Computed values

formula & system & theory & remark & quadrupole coupling C_Q of ¹⁷O [MHz] \\
\hline
amorphous InGaZnO4 of low density (4.75 g/cm³) & O atom (bonded to 2 In and 2 Zn; 3.22 Å from the defect) at interstitial H (charge -1; as a hydroxyl; nearest metals Zn at 2.5 Å, In at 2.6 Å, Zn at 2.6 Å, In at 3.0 Å and Zn at 3.0 Å) & HSE06 on r2SCAN geometries & such values missed their lab check; a learned potential made the glass; it may ionize in a larger cell; metals trap two of the electrons, and in HSE06 such forms are almost never as stable as charge +1 & 2.29 \\